Computed values

When a N–Fe defect pair (N_i–Fe_Ga) in hexagonal GaN (charge 0, spin 2, about Cs symmetry, nucleus: N with 1 N at 1.31 Å, 1 Fe at 1.77 Å and 1 Ga at 1.86 Å, part of the defect, 1.77 Å from the atom with the most spin) is calculated with DD-PBE0 on HSE06 geometries, the ¹⁴N isotropic hyperfine coupling constant is 2.88 MHz, the nitrogen-14 anisotropic hyperfine parameter (A∥ − a)/2 is 5.00 MHz, the ¹⁴N NQCC is -3.54 MHz and the spin-up minus spin-down electron count in the atom's Voronoi cell is 0.208 electrons. We ran DD-PBE0 on HSE06 geometries on C on B's site next to C on N's site in h-BN [P63/mmc] (at the measured lattice, charge +1, spin 1/2, about C2v symmetry, nucleus: N with 1 C at 1.36 Å and 2 B at 1.48 to 1.51 Å, 2.41 Å from the atom with the most spin, mean of 2 alike) and found that its ¹⁴N isotropic hyperfine coupling constant is 2.96 MHz, its nitrogen-14 anisotropic hyperfine parameter (A∥ − a)/2 is 3.96 MHz, its ¹⁴N NQCC is 1.78 MHz and its spin-up minus spin-down electron count in the atom's Voronoi cell is 0.072 electrons. When a Cd-for-Si substitution (CdSi) in beta-Si3N4 (charge 0, spin 1, about Cs symmetry, nucleus: N with 3 Si at 1.72 to 1.73 Å, 4.8 Å from the atom with the most spin, mean of 2 alike) is calculated with DD-PBE0 on HSE06 geometries, the ¹⁴N isotropic hyperfine coupling constant is 1.74 MHz, the nitrogen-14 anisotropic hyperfine parameter (A∥ − a)/2 is 1.64 MHz, the ¹⁴N NQCC is -2.09 MHz and the spin-up minus spin-down electron count in the atom's Voronoi cell is 0.056 electrons. We ran PBEsol on HSE06 geometries on an O–B defect pair (ON–BAl) in 2H-AlN (charge 0, spin 1/2, about Cs symmetry, nucleus: N with 1 B at 1.59 Å and 3 Al at 1.92 Å, 1.59 Å from the atom with the most spin, mean of 2 alike) and found that its ¹⁴N isotropic hyperfine coupling constant is 12.5 MHz, its nitrogen-14 anisotropic hyperfine parameter (A∥ − a)/2 is 2.18 MHz, its ¹⁴N NQCC is 1.34 MHz and its spin-up minus spin-down electron count in the atom's Voronoi cell is 0.051 electrons. When B on Si's site next to P on Si's site in Si2N2O [Cmc21] (charge -1, spin 1/2, about C1 symmetry, nucleus: N with 1 B at 1.59 Å, 1 P at 1.68 Å and 1 Si at 1.74 Å, 1.68 Å from the atom with the most spin) is calculated with HSE06 (remark: this charge is never the stable one), the ¹⁴N isotropic hyperfine coupling constant is 82.0 MHz, the nitrogen-14 anisotropic hyperfine parameter (A∥ − a)/2 is 5.76 MHz, the ¹⁴N NQCC is -2.22 MHz, the asymmetry parameter η is 0.59, the spin-up minus spin-down electron count in the atom's Voronoi cell is 0.120 electrons and the s-projected spin magnetization within the atom's PAW sphere is 0.026 electrons.